r2SCAN+rVV10 predicts that a substrate-free film of 6 cation layers cut parallel to (0001) from a wurtzite-type AlN crystal (P63mc) ((2×2) surface cell, OH⁻ on the positive face and H⁺ on the negative face, 2 of each added per 33 Å²) (remark: not checked against measurements; unsure, as the film's gap is nearly or fully closed in r2SCAN+rVV10; rough) has a singlet-to-triplet excitation energy of 3.2 eV. r2SCAN+rVV10 gives an unsupported 5-cation-layer ZrO2 (-111) slab cleaved from the monoclinic P21/c phase (1 O adsorbed as peroxide per 44 Å² cell on each surface) (remark: not checked against measurements; rough) a singlet-to-triplet excitation energy of 3.7 eV.